First-principles data

3C-SiC in F-43m, +1.5% biaxial strain in the (110) plane, other dimensions held
functional: AM05
theoretical VBM–CBM gap: 1.2 eV
experiment: unstrained SiC (β (cubic, 3C), F-43m): band gap = 2.3 eV